- Sr₅Ti₄O₁₃ (Ruddlesden-Popper), (001) film at -2% biaxial strain, space group Ccce, the ideal Ruddlesden-Popper cell's axes a ≤ b, single domain at 0 K and fixed strain: PBEsol (remark: the same calculation in r2SCAN+rVV10 missed its lab check) relative permittivity normal to the film between −1 and +1 MV/cm 76.9, field-induced polarization perpendicular to the film at 1 MV/cm 6.72 μC/cm2, energy-storage density W at 1 MV/cm normal to the film 3.30 J/cm³
- HCl adsorbate on Si-terminated RhSi(011) with the MnP structure (lattice axes b < a < c): rev-vdW-DF2 zero-point energy change on adsorption (ΔZPE) 0.01 eV, net Bader charge of the adsorbate -0.10 e, work-function difference between the surface with and without the adsorbate, one adsorbate per 1.58 nm² 0.22 eV, top harmonic vibrational frequency of the adsorbed species 2194 cm⁻¹
- S adsorbed on clean NiAl(110), coverage 4.3 nm⁻², reaction S(g) → S(surface), simulation cell with a 0.92 nm² cross-section parallel to the surface: rev-vdW-DF2//r2SCAN+rVV10 (remark: r2SCAN+rVV10 missed its lab check) cumulative average reaction energy up to this coverage, starting from zero -4.87 eV
- amorphous Si3N4 with 4.3 NH2 and 4.3 NH per nm², N atom (bonded to 2 C and Zr, and to Si of the surface) of intact adsorbed Zr(NMe2)4, coverage 0.86 per nm²: PBEsol ΔSCF on r2SCAN+rVV10 geometries (remark: not checked against measurements; one small patch, and a learned potential made the glass; the surface is metastable, as it has a lower form; partly dissociated, with a bond stretched by over 18%; a bond of the surface opens) N 1s core-electron binding energy shift (ΔCEBE) from N attached to 2 C and one Zr in gaseous Zr(N(CH3)2)4 0.52 eV
- c-silicon, Se-vacancy complex (V_Si–Se_Si), charge +1, spin 1/2, about Cs symmetry, nucleus: Se with 3 Si at 2.43 to 2.44 Å, part of the defect, 3.9 Å from the atom with the most spin: DD-PBE0 on HSE06 geometries local spin population from Voronoi analysis 0.009 electrons
- hydroxylated monoclinic HfO2(-111), with 2.3 terminal OH and 2.3 bridging OH per nm², O atom (bonded to C and Si) of intact adsorbed SiPh(OMe)3, coverage 0.76 per nm²: HSE06 ΔSCF on r2SCAN+rVV10 geometries (remark: not checked against measurements) core-level O 1s binding-energy shift (relative to O bonded to C and Si in gaseous SiPh(OMe)3) -1.26 eV
- clean tungsten (110) surface, tetrakis(ethylmethylamido)hafnium adsorbed on a full inhibitor layer of (dimethylamino)trimethylsilane (bound by SiMe3(NMe2) → SiC5H14N* + ½ H2; 2.0 per nm²), less one molecule per cell,, A = 1.48 nm², P = 10 Pa: transition-state theory on r2SCAN+rVV10 (remark: not checked against measurements; with estimated vibrations) log10 θeq of the intact molecule at 250 °C, neglecting reactions 0.0
- monoclinic ZrO2 [P21/c], C on O's site next to C on O's site, charge -2, at a 4-fold site of O and a 3-fold site of O, C1 symmetry, atom: the other of the defect's two C, with 1 C, 4 Zr and 1 O as neighbours: r2SCAN on-site force constant along the stiffest axis (all other atoms fixed) 29.3 eV/Å², on-site IFC (intermediate axis, other atoms fixed) 23.0 eV/Å², self-force constant along the softest principal axis with the rest of the lattice frozen 7.69 eV/Å²